crystal	space group	functional	mean spin polarisation of a current that phonons alone scatter [%]	largest spin polarisation along any direction of a current that phonons alone scatter [%]	size of the mean spin polarisation of a current that phonons alone scatter [%]	phonon-limited resistivity at 300 K along the best direction [μΩ cm]
L12 Fe₃Ge	-	GGA-PBEsol	37	37	37	23.71
Mn2BiSb	P-6m2	GGA-PBEsol	47	82	47	16.02